First-principles data

## ordered In₀.₄Ga₀.₆As (space group C2)
SevenNet-l3i5 (machine-learned potential) results
cell volume per atom: 26.0 Å^3/atom

## ZrTaTi₆Si₈ (space group Pmm2)
MACE-MPA-0 (machine-learned potential) results
cell volume per atom: 15.2 Å^3/atom

## LiNO₃ (space group R3m)
r²SCAN+D3(BJ) results
cell volume per atom: 10.7 Å^3/atom

## HfTa₂Nb₂N₅ (space group R3m)
r2SCAN results
cell volume per atom: 10.9 Å^3/atom